First-principles data

Crystal  System  Method  Remark  Result
reaction Si(CH3)3(N(C(CH3)(NCH3))(CH3))* → Me-amd* + Si(CH3)3* on Ru(0001)  Me-amd: N,N'-dimethylacetamidinate  r²SCAN+rVV10//rev-vdW-DF2  the same calculation in rev-vdW-DF2 missed its lab check  activation barrier from the adsorbed reactant 0.71 eV; energy of the transition state relative to the gas-phase reactant -1.74 eV
SiH2CH3(ads) → SiHCH3(ads) + H(ads) on Si-terminated C54-phase TiSi2(111)  -  optB88-vdW//rev-vdW-DF2  the same calculation in rev-vdW-DF2 missed its lab check  activation barrier from the adsorbed reactant 0.35 eV
CHNH2* → NH2* + CH* on Ni/Si-terminated NiSi(111)  -  RPBE//rev-vdW-DF2  -  activation barrier from the adsorbed reactant 0.68 eV
the reaction Rh(CH2CHCH2)3* → Rh(CH2CHCH2)2(CH2CHCH)* + H* on Rh(211)  -  rev-vdW-DF2  this method missed its lab check; it probably has a faster way to split  activation barrier from the adsorbed reactant 0.48 eV; energy of the transition state relative to the gas-phase reactant -3.81 eV
decomposition of adsorbed CCHCC(C)O to adsorbed CCHC and adsorbed CCO on the Ir(211) surface  -  optB88-vdW//rev-vdW-DF2  the same calculation in rev-vdW-DF2 missed its lab check  activation barrier from the adsorbed reactant 0.94 eV
the reaction SiCH3* → CH3* + Si* on Co/Si-terminated CoSi(100)  -  rev-vdW-DF2  this method missed its lab check  activation barrier from the adsorbed reactant 0.90 eV
the reaction CH2NC* → CH2* + CN* on Mo(110)  -  r²SCAN+rVV10//rev-vdW-DF2  the same calculation in rev-vdW-DF2 missed its lab check  activation barrier from the adsorbed reactant 0.65 eV
elementary reaction *Al(acac)I2 → *Al(acac)I + *I over Al/Rh-terminated RhAl(110)  acac: acetylacetonate  optB88-vdW//rev-vdW-DF2  the same calculation in rev-vdW-DF2 missed its lab check; an adsorbate has partly split; the barrier may be too low, as DFT didn't follow the whole path  activation barrier from the adsorbed reactant 0.11 eV